Task: estimate the HSE06 hybrid DFT result for Al2Ga2SbAs3 (Pmm2) ((001) plane strained biaxially by +1.5%, remaining dimensions unchanged).
Answer: lowest zone-center optical phonon frequency (negative if imaginary) 61.69 cm⁻¹